First-principles data

PBE+U run on NbSe8Ta2V (space group Pmmm, No. 47) finished: net magnetic moment = 0.2 μB/atom
r2SCAN run on barium monoferrite (BaFe2S4) (space group I4/m), +2.4% biaxial strain in the (001) plane, other dimensions held finished: net magnetic moment = 0.0 μB/atom
PBEsol run on MnFeNi2 (space group Pmmm), -3.6% biaxial strain in the (001) plane finished: net magnetic moment = 0.0 μB/atom
PBEsol+U run on cesium nickel chloride (space group P63/mmc, No. 194), +2.4% uniaxial deformation along [0001], cell otherwise fixed finished: net magnetic moment = 0.4 μB/atom
LDA run on Se4VY (space group P-6m2, No. 187) finished: net magnetic moment = 0.2 μB/atom
PBE+D2 run on Co4ScSi (space group P-6m2, No. 187) finished: net magnetic moment = 0.7 μB/atom
PBE+U run on Ba3O9Ta2V (space group P-3m1, No. 164) finished: net magnetic moment = 0.2 μB/atom
r2SCAN run on F12FeP2 (space group I-42d, No. 122) finished: net magnetic moment = 0.3 μB/atom
PBE run on ilmenite-type cobalt titanate, -3% equibiaxial strain in (10-10) finished: net magnetic moment = 0.6 μB/atom
PBE run on Co2Ru (space group P-3m1, No. 164), with the lattice vectors of RuIr2 finished: net magnetic moment = 1.3 μB/atom
LDA run on CFe6Ga2 (space group P4/mmm, No. 123), -3.6% equibiaxial strain in (100) finished: net magnetic moment = 1.1 μB/atom
PBEsol run on Au2CdFeZn4 (space group R-3m, No. 166) finished: net magnetic moment = 0.3 μB/atom
PBEsol run on Nb2O6Ti (space group P-3m1, No. 164) (remark: doubtful) finished: net magnetic moment = 0.0 μB/atom
r2SCAN run on Cr2Cu3F12Li (space group Cmmm, No. 65) finished: net magnetic moment = 0.2 μB/atom
PBEsol run on O6RuSnSr2 (space group I4/m, No. 87), 5 GPa finished: net magnetic moment = 0.2 μB/atom
r2SCAN run on F4In2Mn (space group I4/mmm, No. 139) finished: net magnetic moment = 0.7 μB/atom
r2SCAN run on MnMo3P4 (space group P-6m2, No. 187) finished: net magnetic moment = 0.2 μB/atom
PW91 run on Fe2PdPt (space group P4/mmm, No. 123), FM ordering finished: net magnetic moment = 1.6 μB/atom
SCAN run on α-manganese telluride, under biaxial strain of -3% in the (0001) plane, other dimensions fixed finished: net magnetic moment = 0.0 μB/atom
LAK run on HfO8VW2 (space group P-4m2, No. 115) finished: net magnetic moment = 0.1 μB/atom
r2SCAN run on C3Co2Na2O9 (space group Amm2, No. 38) finished: net magnetic moment = 0.0 μB/atom
PBE run on MnO4Pb2 (space group Fmmm, No. 69) finished: net magnetic moment = 0.0 μB/atom
WC run on MgMnSSe (space group Pmm2, No. 25) (remark: not the ground state) finished: net magnetic moment = 1.2 μB/atom
SCAN run on AlFeO3 (space group R3c, No. 161) (remark: not the ground state) finished: net magnetic moment = 1.0 μB/atom; vs measured: AlFeO3 (orthorhombic, Pna21): saturation moment per atom = 0.08 μB (powder, approximate, spontaneous magnetization per Fe)